Computed values

an O vacancy with added H near the interface of amorphous ZrO2 on amorphous Al2O3, 0.1 Å into the amorphous Al2O3 from interface 1 by HISS (remark: one site in one model; includes a wider rearrangement of the stack; a lower structure may be missing; the passivant doesn't stay bonded at the defect; its depth differs with its charge; not checked against measurements) => binding energy Eb referenced to an isolated H atom, positive for a bound state, for the Fermi level at the valence band maximum of amorphous ZrO2 6.20 eV, energy gain on capture of a free H atom (positive if bound), Fermi level at the centre of the a-ZrO2 gap 3.28 eV